Compound  System  Method  Remark  E_HOMO of the slab's top half (vs. vacuum level) [eV]  E_CBM − E_vac for the slab's top half [eV]
originally adsorbate-free Si(111) in the (2×2) adatom/rest-atom reconstruction, with 3.9 Cl nm⁻² added by adsorption  lateral cell area of 1.53 nm²  r2SCAN+rVV10  this method missed its lab check on level shifts  -5.65  -4.71
initially bare GaN(10-10) after substitution of 4.1 N per nm², each by 3 F  lateral cell area of 0.99 nm²  r2SCAN+rVV10  -  -8.11  -5.17
initially clean rutile GeO2(110) with 2.8 adsorbed HCl molecules per nm²  lateral cell area of 1.07 nm²  HSE06//r2SCAN+rVV10  sensitive to the slab's thickness  -9.08  -4.64
a rearranged form of bare β-Si3N4(0001), after adsorbing 9.3 Cl per nm²  1.50 nm² cell  HSE06//r2SCAN+rVV10  a rebuilt layer, which a real surface needn't reach  -7.44  -2.56
initially clean rutile SnO2(110) with 7.0 O atoms per nm² each replaced by 2 Br atoms  lateral cell area of 1.29 nm²  r2SCAN+rVV10  a rebuilt layer, which a real surface needn't reach; sensitive to the slab's thickness  -7.29  -5.65
α-quartz SiO2(10-10) with 7.6 vicinal silanols per nm²  1.31 nm² cell  r2SCAN+rVV10  -  -8.49  -2.05
Ge(100)-(2×1), with one OH and one H on each dimer, and every OH on the same side of the row, after replacing 0.8 OH per nm² by Cl  1.28 nm² cell  r2SCAN+rVV10  this method missed its lab check on level shifts  -5.35  -3.98
TiO2-terminated tetragonal SrTiO3 (001), originally clean, after adsorbing 0.8 HF per square nanometre  lateral cell area of 1.21 nm²  r2SCAN+rVV10  -  -6.16  -4.19
initially clean InP(110) after adsorption of 20.4 F atoms per nm²  lateral cell area of 1.47 nm²  HSE06//r2SCAN+rVV10  a rebuilt layer, which a real surface needn't reach; r2SCAN+rVV10 missed its lab check on level shifts  -7.28  -4.93